r²SCAN+D3(BJ) gives C₉H₇P₃ [#2] (+1% biaxial strain in the (001) plane) (remark: doubtful) a me* of 1.71 m0.
SCAN gives Li3Hg2In3Se8 [P-4] a me* of 0.15 m0.
LMBJ predicts that HgNa₂SSe₃Sn [#8] has a me* of 0.27 m0.
r²SCAN+rVV10 gives C18H4F4N4S4 [P-1] (remark: doubtful) a me* of 2.06 m0.
r²SCAN gives BeHgSe₄Zn₂ [#160] a me* of 0.11 m0.
DFT-LDA gives CdPbSe₂ [#156] (at 2 GPa) a me* of 0.21 m0.
HSE predicts that LiLu₂NbO₆ [#14] (+0.8% biaxial strain in the (010) plane) has a me* of 1.30 m0.
r²SCAN predicts that dimagnesium tricarbide (Mg₂C₃) [#58] (+2% biaxial strain in the (001) plane, other dimensions held) has a me* of 0.47 m0.
PBEsol+U gives LiLa2AgO2S2 [P-4m2] a me* of 0.38 m0.
r²SCAN predicts that ditantalum pentoxide (Ta₂O₅) [#12] (remark: doubtful: it relaxed to a cell whose proportions differ from the given one's by over 8%) has a me* of 0.76 m0.
r²SCAN predicts that InPF6 [R-3] has a me* of 0.71 m0.
r²SCAN gives AuBi₂Cs₃K₂ [#166] (+1.8% shear strain between [0001] and [11-20]) a me* of 0.18 m0.
r²SCAN+rVV10 gives C₁₀H₆Ga₂F₄N₄ [#12] (+3% uniaxial strain along [001], other dimensions held) (remark: doubtful) a me* of 3.60 m0.
GGA-PBEsol predicts that Sr2V2O7 [Cmcm] (on the lattice of Sr2Ta2O7) has a me* of 1.64 m0.
r²SCAN+D3(BJ) predicts that H4CuO2Cl2 [Pmna] (remark: doubtful) has a me* of 2.54 m0.
SCAN+rVV10 predicts that C₂H₆Mg [#14] (on the lattice of C2H6Zn) has a me* of 0.54 m0.